First-principles data

Crystal, Space group, Case, Method, Bulk modulus K [GPa]
Al6As5Sb, P3m1, -, PBEsol, 68
rhombohedral ScTlF6, R-3, -, HSE06, 11
tetragonal Mg4CsSbP2, P4/mmm, -, PBEsol, 27
Ga6As5Sb, P3m1, on the lattice of Al6As5Sb, PBEsol, 63
Hf3B2, P4/mbm, on the lattice of Ta3B2, PET-OMat-S (machine-learned potential), 247
tetragonal SnSc2, P4/nmm, -, PET-MAD-S 1.6 (machine-learned potential), 68
monoclinic Si4AsN3O2, Cc, P1 order with 31% unlike pairs, MACE-MPA-0 (machine-learned potential), 102
cubic Ru3Ti5, Im-3m, -, PBEsol, 197
tetragonal ZnGeTe2, P4/mmm, -, PET-OMAD-S (machine-learned potential), 58
rhombohedral GaIrRuCr, R3m, -, PET-OMat-S (machine-learned potential), 233
tetragonal Ga2PdSc2, P4/mbm, -, HSE06, 100
rhombohedral Ag2ScNaCl6, R3, -, SevenNet-l3i5 (machine-learned potential), 26
orthorhombic Ni7FeB4, Cmm2, -, PET-OMat-S (machine-learned potential), 249
tetragonal Ga2Ir3Zr, P4/mmm, at 5 GPa, r2SCAN, 258
CsCuO, I4/mmm, -, CAM-B3LYP, 26
tetragonal In2Ni12MoV, I4/mmm, -, PET-OMat-S (machine-learned potential), 180